ωB97M-V/C-PCM//B3LYP-D4 predicts that OH⁻-induced cleavage in water of the Si–Ge bond in a Si(OSiH3)3-GeH3 cluster representing SiGe below its native oxide layer (associative pathway, 3 additional explicit waters, etchant concentration 1 mol/L) (remark: this method missed its lab check; ωB97M-V's barriers for Ge and SiGe are far above those from measured etch rates) has a Gibbs energy of activation at 25 °C taken as the largest increase from the reactants or any preceding minimum of 44.2 kJ/mol and a log₁₀(k_TST/s⁻¹) per bond (25 °C, [etchant] = 1 M) of 5.1.

r2SCAN + T-matrix and Boltzmann transport gives the point defect Br_C in cubic diamond (C) (defect charge +1, carrier-phonon scattering not included) (remark: this method missed its lab check on dopants that give free carriers) a critical defect concentration for a 10% drop in κ_L at room temperature of 9e+17 cm⁻³ and a critical defect concentration for a 50% drop in κ_L at room temperature of 1.3e+19 cm⁻³.